## tetragonal CrMnPd₆ [P4/mmm], Zn-on-Mn substitution, 1 in 4
r2SCAN+rVV10 results
density of electronic states g(E) within roughly 0.4 eV on either side of the Fermi level: 1.048 states/eV per atom
spin polarisation of the electronic states near the Fermi level: 23.54 %
total spin moment ms of the cell: 27.17 μ_B
largest on-site spin moment: 4.296 μ_B

## trigonal ZrPt₃Se₅Te₃ [P3m1]
DFT-LDA results
density of electronic states g(E) within roughly 0.4 eV on either side of the Fermi level: 0.357 states/eV per atom

## Co3NiSi4 [P4/mmm], Fe substituting for Co (site 3 of 3), 16.7% Fe
LDA (VWN) results
density of electronic states g(E) within roughly 0.4 eV on either side of the Fermi level: 0.696 states/eV per atom
spin polarisation of the electronic states near the Fermi level: -12.30 %
total spin moment ms of the cell: 2.002 μ_B
largest on-site spin moment: 0.819 μ_B

## hexagonal Zr₅Sn₃P [P6₃/mcm], As-on-P substitution, 1 in 4
r2SCAN meta-GGA results
density of electronic states g(E) within roughly 0.4 eV on either side of the Fermi level: 0.484 states/eV per atom

## orthorhombic Zr₃CoNiSi₃ [Amm2]
r2SCAN meta-GGA results
density of electronic states g(E) within roughly 0.4 eV on either side of the Fermi level: 0.656 states/eV per atom

## orthorhombic Ti₂Ni₃ [Cmcm], Pt-on-Ni substitution (next to 7 Ni and 5 Ti), 16.7% Pt
r2SCAN+rVV10 results
density of electronic states g(E) within roughly 0.4 eV on either side of the Fermi level: 0.713 states/eV per atom

## tetragonal ZrCo₂Zn [P4/mmm], Hg-on-Zn substitution, 1 in 8
HSE06 hybrid DFT results
density of electronic states g(E) within roughly 0.4 eV on either side of the Fermi level: 0.186 states/eV per atom

## Zr3Pd2Zn7 [C2/m], neutral Pd vacancy, 36-atom cell
r2SCAN meta-GGA results
density of electronic states g(E) within roughly 0.4 eV on either side of the Fermi level: 0.758 states/eV per atom

## tetragonal BaIn₂Sb [P4mm]
BEEF-vdW results
density of electronic states g(E) within roughly 0.4 eV on either side of the Fermi level: 0.300 states/eV per atom

## VRuCoSi3 [R3m], Pd substituting for Ru, 1 in 4
r2SCAN+SOC results
density of electronic states g(E) within roughly 0.4 eV on either side of the Fermi level: 0.564 states/eV per atom

## A15 V3Si [Pm-3n], Pb substituting for Si, 25% Pb
vdW-DF-cx results
density of electronic states g(E) within roughly 0.4 eV on either side of the Fermi level: 1.145 states/eV per atom

## cubic TiMn₄Sn [F4̄3m], neutral Ti-on-Mn antisite defect, 24-atom cell
DFT (PBEsol) results
density of electronic states g(E) within roughly 0.4 eV on either side of the Fermi level: 1.151 states/eV per atom
spin polarisation of the electronic states near the Fermi level: 24.05 %
total spin moment ms of the cell: 7.875 μ_B
largest on-site spin moment: 0.841 μ_B

## CuAsSe [Pnma], neutral Cu interstitial, 24-atom cell
r2SCAN+SOC results
density of electronic states g(E) within roughly 0.4 eV on either side of the Fermi level: 0.148 states/eV per atom

## trigonal Nb₂WSe₂Te₄ [P3m1], neutral Nb vacancy (site 2 of 2), 36-atom cell
HSE03 results
density of electronic states g(E) within roughly 0.4 eV on either side of the Fermi level: 0.381 states/eV per atom

## monoclinic Fe₆Co₂PdNi₃ [P2/m], Ru-on-Co substitution, 1 in 4
DFT (PBEsol) results
density of electronic states g(E) within roughly 0.4 eV on either side of the Fermi level: 1.096 states/eV per atom
spin polarisation of the electronic states near the Fermi level: -14.83 %
total spin moment ms of the cell: 38.17 μ_B
largest on-site spin moment: 2.619 μ_B

## hexagonal Ti₃Pt₃Ge₂Si [P6̄2m]
MS2 results
remark: doubtful: the average over energy may be far from the value at the Fermi level itself, and can even change the other way
density of electronic states g(E) within roughly 0.4 eV on either side of the Fermi level: 0.617 states/eV per atom

## tetragonal NiAl₂O₄ [I4₁/amd], Si-on-O substitution, 1 in 16
DFT (PBEsol) results
density of electronic states g(E) within roughly 0.4 eV on either side of the Fermi level: 0.260 states/eV per atom
spin polarisation of the electronic states near the Fermi level: -97.86 %
total spin moment ms of the cell: 4 μ_B
largest on-site spin moment: 1.326 μ_B

## monoclinic GeSi₇C₇Sn [Cm], neutral Ge-on-Si antisite defect (site 5 of 7), 48-atom cell
DFT-LDA results
density of electronic states g(E) within roughly 0.4 eV on either side of the Fermi level: 0.079 states/eV per atom

## orthorhombic ZrNbMo [Imma]
r2SCAN+SOC results
density of electronic states g(E) within roughly 0.4 eV on either side of the Fermi level: 1.056 states/eV per atom

## trigonal ScNiAl [P31m], neutral Sc vacancy, 27-atom cell
MVS results
density of electronic states g(E) within roughly 0.4 eV on either side of the Fermi level: 0.636 states/eV per atom

## trigonal TaNbMo₂C₂ [P3m1]
TM results
density of electronic states g(E) within roughly 0.4 eV on either side of the Fermi level: 0.382 states/eV per atom

## orthorhombic VCu₅Al₂ [Pmmm], neutral Cu-on-vanadium antisite defect, 32-atom cell
DFT-LDA results
density of electronic states g(E) within roughly 0.4 eV on either side of the Fermi level: 0.424 states/eV per atom
spin polarisation of the electronic states near the Fermi level: 4.53 %
largest on-site spin moment: 1.364 μ_B

## L12 CoPt₃, Ge-on-Pt substitution, 1 in 24
DFT (PBEsol) results
density of electronic states g(E) within roughly 0.4 eV on either side of the Fermi level: 1.270 states/eV per atom
spin polarisation of the electronic states near the Fermi level: -46.93 %
total spin moment ms of the cell: 20.82 μ_B
largest on-site spin moment: 1.895 μ_B

## monoclinic Ca₃Ag₂Al₉ [C2/m], neutral N in an interstitial position, 28-atom cell
HSE06 hybrid DFT results
density of electronic states g(E) within roughly 0.4 eV on either side of the Fermi level: 0.213 states/eV per atom